Simulation summary

* ZnCo2O4 (Fd-3m): PBE+D3 (remark: the highest polar mode's) Γ-point TO mode frequency 628 1/cm
* rock-salt CaO (Fm-3m): rVV10 Γ-point TO mode frequency 276 1/cm; vs observed: zone-centre TO phonon 286 cm⁻¹ (cubic, infrared reflectance)
* zircon-type LuVO4 (I41/amd): PBEsol (remark: the highest polar mode's) Γ-point TO mode frequency 822 1/cm
* alpha-tin: MS2 Γ-point TO mode frequency 176 1/cm, LO phonon frequency at Γ 176 1/cm; vs observed: zone-centre TO phonon 196 cm⁻¹ (α (diamond structure), 298 K, degenerate with LO), zone-centre LO phonon 200 cm⁻¹ (298 K, semiconducting form)